First-principles data

PBE0-D3(BJ)/SMD//B3LYP-D4 predicts that the aqueous cleavage of the Si-O bond of SiF-O at a corner of the cage Si4O6, whose other corners bear H (a cluster model of SiO2) by OH⁻ (3 added explicit waters, c(etchant) = 1 mol/L, along the associative path) (remark: this method missed its lab check; the change with temperature is unreliable) has a log10 of the per-bond transition state theory rate in s⁻¹ at 80 °C in 1 M etchant of 5.3.